1. AlNiLaSb [Pmn21, #31], (100) surface plane, 8.5 Å film: GGA-PBE density of states within about 0.2 eV of the Fermi energy 0.539 states/eV per atom